DFT results

We ran r2SCAN+U on Ni2Fe3Nb(PO4)6 in R3 and found that its shear modulus of elasticity is 59 GPa and its Young's modulus E is 155 GPa.
We ran r2SCAN+rVV10 on Ti4VSiSb2 in I4/mcm and found that its total magnetic moment per atom is 0.00 μB per atom.
When the (101) surface of K2ZnTiO4 in Pca21 is calculated with r²SCAN (remark: perhaps lowered by a distortion), the surface energy σ is 0.66 J m-2.
We ran r²SCAN on a Sc2Zr3Ge4(101) slab in P41212 and found that its surface energy σ is 1.52 J m-2.
When Se at an interstitial site (Se_{i}) in MoRu3 in P-6m2 is calculated with r²SCAN (remark: with the framework broken), the binding energy Eb of one inserted Se atom is -3.92 eV.
When a MgIn3(221) slab in Pm-3m is calculated with r2SCAN+rVV10, the surface energy σ is 0.61 J m-2.
When HoNiAl4 in Cmcm is calculated with r²SCAN, the K0 is 103 GPa.
When Al32C in Pm-3m (spin-restricted) is calculated with r²SCAN, the mean atomic volume is 15.6 Å3/atom.
When Hf3Ge2 in P4/mbm is calculated with r2SCAN+rVV10, the total magnetic moment per atom is 0.00 μB per atom.
When Co2CrIn Heusler alloy is calculated with r²SCAN, the D_calc is 8.65 g/cm3, the energy relative to the most stable decomposition products is 209 meV atom⁻¹, the atomization energy per atom is 3.63 eV per atom and the density of states at the Fermi level is 0.83 per eV per atom.
When MgRh2Sb in Fm-3m is calculated with r2SCAN+rVV10, the mean atomic volume is 15.5 Å3/atom.
In the lab, WC (P-6m2) shows a shear modulus of 270 GPa (ceramic, typical value) and a Young's modulus of 696 GPa (simple hexagonal). We ran r2SCAN+rVV10 on hexagonal WC in P-6m2 and found that its shear modulus of elasticity is 301 GPa and its Young's modulus E is 726 GPa.
When a Mg2GaCr3S8(01-12) slab in R-3m is calculated with HSE06, as a correction to r2SCAN+rVV10, the HSE06 depth of the valence band maximum below the vacuum level is 6.98 eV and the depth of the HSE06 conduction band edge below the vacuum level at the most stable surface is 4.60 eV.
We ran G0W0@r2SCAN on Bi2WO6 (BWO) in Pca21 and found that its calculated G0W0 band gap is 3.66 eV.
When Ti2MoPd in P4/mmm is calculated with r2SCAN+rVV10, the specific surface energy of the easiest face in its most favourable termination is 2.19 J m-2.
We ran r2SCAN+rVV10 on PdSbAs in P213 and found that its K0 is 113 GPa.
We ran r2SCAN+rVV10 on GdBr2Cl in C2/m and found that its total magnetic moment per atom is 0.00 μB per atom.
We ran the study of adsorption in HSE06 (starting from r2SCAN's structures) on the (001) surface of Zr23S32 in P1 (remark: on one of two sides that nearly tie) and found that its hydrogen adsorption energy calculated with the HSE06 hybrid functional is 0.11 eV.
We ran r²SCAN on C at an interstitial site (C_{i}) in Co8Ga in I4/mmm and found that its binding energy Eb of one inserted C atom is -1.50 eV, its ΔV on adding one C atom is 5.5 Å³ and its change in total magnetic moment of the cell on adding one C atom is -1.56 μB.
We ran r²SCAN on Ca2AlTiSi2O9F in P1 and found that its K0 is 133 GPa.
When Hf3Ni4Ge4 in Immm is calculated with r²SCAN, the total magnetic moment per atom is 0.00 μB per atom.
We ran r2SCAN+rVV10 on Mg4Al in Immm and found that its shear modulus of elasticity is 26 GPa and its Young's modulus E is 65 GPa.
When Cs2BH4 in P21/m is calculated with r2SCAN+rVV10, the mean atomic volume is 29.3 Å3/atom.
We ran r2SCAN+rVV10 on an In15BSb16(001) slab in Cm and found that its surface energy σ is 0.48 J m-2.